DFT results

Within r²SCAN+rVV10, MoCl<sub>5</sub> on hydroxylated wurtzite ZnO (10-10) with 3.0 on-top OH, 3.0 bridging OH and 3.0 co-adsorbed H<sub>2</sub>O molecules per nm² (coverage 0.75 per nm², intact) (remark: at best metastable, as a reacted form is lower in r2SCAN+rVV10; a bond of the surface opens) is found to have a shortest Cl-Zn bond length between adsorbate and surface of 2.63 Å, a shortest Mo-O bond length between adsorbate and surface of 1.74 Å, a minimum H-bond length, surface O-H···Cl (H···acceptor distance) of 2.23 Å and a largest change in Mo-Cl bond length on adsorption of 0.353 Å.